Calculated properties

According to r2SCAN+rVV10, the band of the Si-Cl stretch of Cl bonded to Si (2 modes per cell) at the reacting site after the step SiH2Cl2(g) → SiH2Cl* + Cl* (at an adatom and the nearest rest atom (bare Si and bare Si)) on clean Si(111)-2×2 with adatoms (simulation cell of 1.5 nm²) (remark: the product may have lower forms) has a bond length averaged over the stretching bonds of 2.071 Å, a Cartesian spring constant between the bonded atoms along the internuclear axis of 13.7 eV/Å² and a relative contribution of the named vibration to the band of 78 %.